- CeTi in R-3m, constrained to the CeHf lattice: PBEsol mean distance to the nearest neighbour 3.171 Å, mean distance from the Ti site to its 12 nearest neighbours 3.212 Å
- MgSnSi2O7 in C2, shear strain of +1.12% between the [001] and [010] directions: PBE mean distance to the nearest neighbour 1.716 Å, shortest distance from O to its first shell of neighbours 1.620 Å, longest distance from O to its first shell of neighbours 1.657 Å
- PbSe, nanosheet, biaxially strained in plane by +1.2%: PBEsol mean distance to the nearest neighbour 2.783 Å, height between the outermost atoms 2.838 Å, shortest distance from Pb to its first shell of neighbours 2.783 Å, longest distance from Pb to its first shell of neighbours 3.097 Å
- PdNi5Al6 in C2/m, +1.5% equibiaxial strain in (010), other strain components zero: PBEsol mean distance to the nearest neighbour 2.507 Å, shortest distance from Ni to its first shell of neighbours 2.499 Å, longest distance from Ni to its first shell of neighbours 2.555 Å
- β-SbO2 in C2/c, [100] axis strained by +3%, remaining dimensions unchanged: PBEsol mean distance to the nearest neighbour 2.015 Å, shortest distance from Sb to its first shell of neighbours 1.983 Å, longest distance from Sb to its first shell of neighbours 2.234 Å
- GaSbS3, nanosheet: PBEsol mean distance to the nearest neighbour 2.385 Å, height between the outermost atoms 6.559 Å, lattice constant a 3.574 Å, lattice constant b 13.76 Å, mean distance from the Ga site to its 3 nearest neighbours 2.292 Å
- SnBiSbS4, sheet: PBEsol mean distance to the nearest neighbour 2.754 Å, height between the outermost atoms 9.887 Å, lattice constant a 3.957 Å, mean distance from the S site to its first shell of neighbours 2.821 Å
- AgAlSSe in Cc, +1.5% equibiaxial strain in (010), other strain components zero: PBE mean distance to the nearest neighbour 2.406 Å, shortest distance from Ag to its first shell of neighbours 2.587 Å, longest distance from Ag to its first shell of neighbours 2.717 Å
- Bi3SbSe3Te3 in R3m, +1.5% shear strain between [11-20] and [1-100]: PBE+D3(BJ) mean distance to the nearest neighbour 2.976 Å, shortest distance from Bi to its first shell of neighbours 2.884 Å, longest distance from Bi to its first shell of neighbours 3.205 Å
- HfWO5 in I4mm, constrained to the TiWO5 lattice: PBEsol mean distance to the nearest neighbour 1.809 Å, mean distance from the Hf site to its 5 nearest neighbours 1.927 Å
- Sn4Se3S3Te2, nanosheet: PBE+D3(BJ) mean distance to the nearest neighbour 2.696 Å, height between the outermost atoms 9.714 Å, lattice constant a 3.810 Å, lattice constant b 6.585 Å, mean distance from the Sn site to its 6 nearest neighbours 2.740 Å
- GeGaSbTe4, nanosheet: PBE mean distance to the nearest neighbour 2.889 Å, height between the outermost atoms 10.79 Å, lattice constant a 4.179 Å, mean distance from the Ga site to its 6 nearest neighbours 2.909 Å
- NaLiZrMoO6 in R3, on the lattice of NaLiTiMoO6: PBEsol mean distance to the nearest neighbour 1.952 Å, mean distance from the Zr site to its 3 nearest neighbours 1.976 Å
- Na3GaF6 in Fm-3m, constrained to the Na3InF6 lattice: r2SCAN mean distance to the nearest neighbour 2.166 Å, mean distance from the Ga site to its 6 nearest neighbours 1.917 Å
- 1T-SnSe2, shear strain of +1.8% between the [1-100] and [0001] directions: r²SCAN+D3(BJ) mean distance to the nearest neighbour 2.710 Å, shortest distance from Sn to its first shell of neighbours 2.710 Å, longest distance from Sn to its first shell of neighbours 2.717 Å
- InTe in P6_3/mmc, constrained to the InSe lattice: PBE+D3(BJ) mean distance to the nearest neighbour 2.716 Å, mean distance from the Te site to its 3 nearest neighbours 2.762 Å
- MgCdZn2O4 in Pm, +3% equibiaxial strain in (100), other strain components zero: PBE mean distance to the nearest neighbour 2.065 Å, shortest distance from Zn to its first shell of neighbours 2.034 Å, longest distance from Zn to its first shell of neighbours 2.072 Å
- ScSn2BiO6 in P4/mmm, constrained to the ScPb2BiO6 lattice: PBEsol mean distance to the nearest neighbour 2.190 Å, mean distance from the Sn site to its 12 nearest neighbours 2.938 Å
- CuCrO2 in C2/m, constrained to the PdCrO2 lattice: PBE mean distance to the nearest neighbour 1.971 Å, mean distance from the Cu site to its 2 nearest neighbours 1.955 Å
- InP, shear strain of +2.4% between the [110] and [001] directions: PBEsol mean distance to the nearest neighbour 2.533 Å, shortest distance from In to its first shell of neighbours 2.533 Å, longest distance from In to its first shell of neighbours 2.551 Å
- C15 Laves phase TaV2, -4.5% equibiaxial strain in (001), other strain components zero: PBEsol mean distance to the nearest neighbour 2.520 Å, shortest distance from Ta to its first shell of neighbours 2.802 Å, longest distance from Ta to its first shell of neighbours 2.961 Å
- MoP in P-6m2, +2.4% equibiaxial strain in (0001), other strain components zero: PBEsol mean distance to the nearest neighbour 2.473 Å, shortest distance from P to its first shell of neighbours 2.473 Å, longest distance from P to its first shell of neighbours 2.473 Å
- WV3Se7Te in P3m1, constrained to the WMo3Se7Te lattice: PBE+D3(BJ) mean distance to the nearest neighbour 2.511 Å, mean distance from the V site to its 6 nearest neighbours 2.514 Å
- Cd2TiSnO6 in R3, +1.6% equibiaxial strain in (0001), other strain components zero: r2SCAN mean distance to the nearest neighbour 2.049 Å, shortest distance from O to its first shell of neighbours 1.933 Å, longest distance from O to its first shell of neighbours 2.426 Å